First-principles data

crystal	case	theory	mean length of its Al-Al bonds to the surface (before the kick) [Å]	mean length of its Al-O bonds to the surface (before the kick) [Å]	Bader charge of the kicked Al (before the kick) [e]	mean Bader charge of the Al bonded to it (before the kick) [e]	mean Bader charge of the O bonded to it (before the kick) [e]
aluminum (110) (clean starting surface, added oxygen coverage 6.7 nm⁻²)	recoil ejection of Al from the surface, out-of-plane outward kick to Al, surface bonds 7 Al-Al and 4 Al-O, 1.75 Å below the highest atom, 0.90 nm² cell, T 0 K	DFT (r2SCAN)	2.87	1.92	2.34	0.98	-1.70